In2AlNSb2 in I-4m2 / HISS / average volume per atom 25.0 Å^3/atom
ZnCdCaTe2Se in C2, monoclinic / PET-OMat-S+D3(BJ) (machine-learned potential) (remark: without LO-TO splitting) / top zone-centre optical mode 239 cm-1
Fe6GaGe in P4/mmm / DFT-PBEsol / calculated band gap 0.00 eV
Sr2OS in R-3m, rhombohedral, with the lattice vectors of Ba2OS / DFT-HSE06 / calculated band gap 3.22 eV
ordered Zr0.5Ti0.5Te2 in C2/m, monoclinic, uniaxial strain ∥ [100]: -1.2% / rVV10 (remark: without LO-TO splitting) / top zone-centre optical mode 230 cm-1
SnSc2Mg in P4/mmm, tetragonal / revTPSS / calculated band gap 0.00 eV
Sn2Zn2S3Se in P3m1 / DFT (LDA) / lowest zone-center optical phonon frequency (negative if imaginary) -35.06 cm-1
ordered InP0.75Sb0.25 in Amm2, orthorhombic, (100)-plane biaxial strain: -0.75% / DFT-PBEsol (remark: without LO-TO splitting) / top zone-centre optical mode 310 cm-1
SiBr2Cl in C2/m, monoclinic, 1 GPa / r2SCAN+D3(BJ) / lowest zone-center optical phonon frequency (negative if imaginary) 28.95 cm-1
HgCd2Se3 in Imm2, orthorhombic / Stillinger-Weber (force field) / average volume per atom 27.8 Å^3/atom
scheelite-type MoCaO4 / DFT (LDA) / me* 2.61 mₑ
NiIr4 in R-3m, rhombohedral, (0001)-plane biaxial strain: -3% / rev-vdW-DF2 / calculated band gap 0.00 eV
ordered Cs0.5Rb0.5SnF3 in Amm2, orthorhombic / DFT-HSE06 / calculated band gap 3.70 eV
NaAlSbH in P63mc / DFT (LDA) / average volume per atom 21.1 Å^3/atom
TaMoVO6 in P4_2nm, tetragonal / MACE-MPA-0 (machine-learned potential) (remark: not the ground state) / elastic stiffness constant C44 73.83 GPa / Poisson's ratio from the Hill-averaged bulk and shear moduli 0.328 / longitudinal wave speed cL in a polycrystal 6.949 km s⁻¹ / speed of sound (shear waves, polycrystal) 3.514 km s⁻¹ / Debye characteristic temperature from elastic data 516.3 K
WMo2STe3Se2 in Cm / r2SCAN+rVV10 / minimum first-shell distance around Mo 2.408 Å / distance from molybdenum to the furthest atom in its first coordination sphere 2.723 Å